Computed values

| Crystal | Functional | Remark | log10 of the rate constant of the forward reaction in s⁻¹ at 200 °C | log10 of the rate constant of the forward reaction in s⁻¹ at 300 °C | log10 of the rate constant of the forward reaction in s⁻¹ at 400 °C | log10 of the reverse rate coefficient in s⁻¹ per surface site at 300 °C, for unit coverages of the reacting species | log₁₀ of the surface reaction probability per collision from the gas phase at 300 °C |
|---|---|---|---|---|---|---|---|
| NH3* → NH2* + H* on Pt(111) | harmonic transition-state theory on r2SCAN+rVV10//rev-vdW-DF2 | the same calculation in rev-vdW-DF2 missed its lab check on barriers | -0.7 | 1.6 | 3.3 | 5.4 | -2.6 |